First-principles data

LaNi2Zn5 (space group Immm) | DFT (r2SCAN) | nearest neighbours (Ni–Zn) 2.37 Å | nearest neighbours (La–Ni) 3.01 Å
SrRhAgAs (space group P4/nmm, no. 129) | DFT (r2SCAN) | nearest neighbours (Rh–As) 2.46 Å | nearest neighbours (Ag–Ag) 2.83 Å | nearest neighbours (Sr–As) 3.17 Å
Ca3Ce2HfP6 (space group C2/m, no. 12) | DFT (r2SCAN) | nearest neighbours (Hf–P) 2.69 Å | nearest neighbours (Ce–P) 2.82 Å | nearest neighbours (Ca–P) 2.91 Å
PaOBr (space group R-3m, no. 166) | r2SCAN+rVV10 | nearest neighbours (Pa–O) 2.29 Å | nearest neighbours (Pa–Br) 3.07 Å
sulfur tetrabromide (space group Ama2, no. 40) | r2SCAN+rVV10 | nearest neighbours (S–Br) 2.24 Å | nearest neighbours (Br–Br) 2.82 Å
Sr4Ge5Si2 (space group P2/m, no. 10) | DFT (r2SCAN) | nearest neighbours (Si–Si) 2.34 Å | nearest neighbours (Ge–Si) 2.44 Å | nearest neighbours (Ge–Ge) 2.58 Å | nearest neighbours (Sr–Ge) 3.23 Å
Sc2Rh5GeB2 (space group P4/mbm, no. 127) | DFT (r2SCAN) | nearest neighbours (Rh–B) 2.20 Å | nearest neighbours (Rh–Ge) 2.60 Å | nearest neighbours (Sc–B) 2.61 Å
Hf3Rh2Au3 (space group P-62m, no. 189) | DFT (r2SCAN) | nearest neighbours (Hf–Rh) 2.70 Å | nearest neighbours (Rh–Au) 2.85 Å